First-principles data

According to r2SCAN with a full core hole, a hydroxyl's O at interstitial H (charge +1) in low-density amorphous structure of InGaZnO4 at 5.24 grams per cubic centimetre (remark: such values missed their lab check; a learned potential made the glass; some sites aren't minima in HSE06; some sites include a lasting rearrangement of the glass) has a shift of the centroid of the O K-edge absorption (relative to the same atom without the defect, mean over the 3 sites where it's bonded to 3 Zn) of 0.95 eV.